Computed values

compound & symmetry & system & theory & remark & result \\
\hline
zinc-blende CdS & F-43m & interstitial Fe, in the growth that favours it most & r²SCAN with HSE06 band edges & further charges may be stable & formation energy with Fermi level at valence band top (charge +3) -1.48 eV; formation energy with Fermi level at valence band top (charge +2) -1.13 eV; formation energy with Fermi level at valence band top (charge +1) 0.36 eV \\
YAG (YAG) & Ia-3d & Cr atom occupying an Y lattice site (Cr(Y)), at the allowed chemical potentials that minimize its formation energy & r²SCAN with HSE06 band edges & further charges may be stable & formation energy with Fermi level at valence band top (charge +3) 0.50 eV; formation energy with Fermi level at valence band top (charge +2) -0.34 eV; formation energy with Fermi level at valence band top (charge +1) 0.09 eV; formation energy with Fermi level at valence band top (charge 0) 1.77 eV; formation energy with Fermi level at valence band top (charge -1) 6.02 eV; formation energy with Fermi level at valence band top (charge -2) 12.38 eV \\
tetragonal strontium hafnate & - & vacancy on the Hf sublattice (V(Hf)), at the allowed chemical potentials that minimize its formation energy & r²SCAN with HSE06 band edges & The perfect crystal gains by a distortion that a defect or a carrier set off in another calculation, so it is probably unstable at 0 K, and these numbers are for the undistorted form & formation energy with Fermi level at valence band top (charge +2) 4.21 eV; formation energy with Fermi level at valence band top (charge +1) 5.39 eV; formation energy with Fermi level at valence band top (charge 0) 6.58 eV; formation energy with Fermi level at valence band top (charge -1) 8.45 eV; formation energy with Fermi level at valence band top (charge -2) 10.47 eV; formation energy with Fermi level at valence band top (charge -4) 13.09 eV \\
hexagonal yttrium scandate & P63cm & vacancy on the Y sublattice (V(Y)), 4b site (1/3, 2/3, 0.04), under the growth conditions most favorable for the defect & r²SCAN with HSE06 band edges & - & formation energy with Fermi level at valence band top (charge -3) 11.05 eV \\